Computed values

formula  space group  functional  E_f [eV per atom]  experiment
(P4H4)(NH3)4  I-4  r²SCAN+D4  -0.2  -
La2MnCrO6  C2/m  r²SCAN+U  -3.1  -
TlFeBr4  Pnna  r²SCAN+rVV10  -0.8  -
MnThI6  P-31m  r²SCAN+U+rVV10  -1.1  -
titanium trichloride (TiCl3)  P-1  GGA-PBE  -1.7  TiCl3 (phase not stated): formation enthalpy = -172.3 kcal/mol (298 K, reduction equilibria)
LuNi2Si2  I4/mmm  GGA-PBE  -0.8  -
Na5Mn4O10  P1  r²SCAN+U  -1.9  -
Ag2MgO4  P-1  r²SCAN  -0.8  -
LiMnCrO4  Imma  GGA-PBE  -2.0  -
ilmenite-type ZnTiO3  R-3  r²SCAN+rVV10  -2.7  formation enthalpy = -309.1 kcal/mol, or -2.681 eV/atom (298 K)
VCrP  P4/nmm  GGA-PBE  -0.6  -
RbAu3S2  P-3m1  r²SCAN  -0.5  -
PaTi2  R-3m  optB86b-vdW  0.2  -
ordered GeSe0.5S0.5  Pm  r²SCAN+D4  -0.2  -
(P3N3Cl6)(Cl2)  P1  r²SCAN+D4  -0.7  -
beryllium carbonate (BeCO3)  Ama2  GGA-PBE  -1.9  BeCO3 (phase not stated): formation enthalpy = -1024 kJ/mol
AgSnF8  C2/c  r²SCAN  -1.7  -
Li2FeF4  P21/c  r²SCAN+U  -2.9  -
Ba2BiH  P4/nmm  r²SCAN+rVV10  -1.1  -
CdInAlTe4  I-4  r²SCAN  -0.6  -
Ba2YF7  P21  r²SCAN  -4.3  -
IrVO4  I41md  r²SCAN+rVV10  -1.8  -
Te2SO7  Pmn21  GGA-PBE  -1.1  -
Mg3CuB4  P-6m2  r²SCAN  -0.1  -
CaGaGe  P63/mmc  r²SCAN+rVV10  -0.6  -
Li2CrO2F  P-3m1  r²SCAN+U  -2.7  -
C3H4O2Se  P-1  r²SCAN+rVV10  -0.4  -
Na2Mg3Cl8  R-3m  r²SCAN  -2.1  -
OsRhSb5Se  P1  r²SCAN+rVV10  -0.3  -
B35 CoSn  -  GGA-PBE  -0.1  formation enthalpy = -7 kcal/mol (298 K)
U2Mn3Si  P63/mmc  r²SCAN  -0.2  -
Mg2NiRu3Sn2  F-43m  r²SCAN  -0.2  -